{"formula": "RuCrO4", "sg": "Cmmm", "case": "(010) surface, 9.6 Å film", "xc": "mBEEF", "remark": "doubtful", "net magnetization [μB per atom]": 0.46}
{"formula": "KMoPO5Cl", "sg": "P4/nmm", "xc": "LDA", "net magnetization [μB per atom]": 0.11}
{"formula": "Al2Ga2Mn3", "case": "(100) surface slab, thickness ≈ 8 Å, indices referred to the ordered cell, In substituted for the outermost Al", "xc": "r2SCAN", "net magnetization [μB per atom]": 1.37}
{"formula": "Co3Mn4Rh", "sg": "I4/mmm, No. 139", "case": "(1 0 0) slab, 10.1 Å thick film", "xc": "r2SCAN+rVV10", "net magnetization [μB per atom]": 2.38}
{"formula": "MnBiO4", "case": "(110) film, about 8 Å thick (on the ordered crystal's own axes), with Se for the outermost O", "xc": "HSE06", "net magnetization [μB per atom]": 0.56}
{"formula": "Ge2MnRhSr", "case": "(100) surface slab, thickness ≈ 8 Å, Ti substituted for the outermost Mn", "xc": "PBEsol", "net magnetization [μB per atom]": 0.36}
{"formula": "Ge6MnNi4", "sg": "I-42m, No. 121", "xc": "r2SCAN", "net magnetization [μB per atom]": 0.40}
{"formula": "Fe2NbTe3", "sg": "P2_1/m, No. 11", "case": "atomically thin sheet, 1 ML", "xc": "HSE06", "net magnetization [μB per atom]": 0.81}
{"formula": "Hg2U", "sg": "P6/mmm, No. 191", "xc": "r2SCAN", "net magnetization [μB per atom]": 1.11}
{"formula": "TaVGe", "sg": "P-62m", "xc": "PBEsol", "net magnetization [μB per atom]": 0.33}
{"formula": "MnFe2Co", "sg": "P-6m2", "case": "(11-20) surface, 4.9 Å film", "xc": "vdW-DF-C09", "net magnetization [μB per atom]": 2.26}
{"formula": "TaCo2", "sg": "Cmcm", "xc": "r2SCAN", "net magnetization [μB per atom]": 1.06}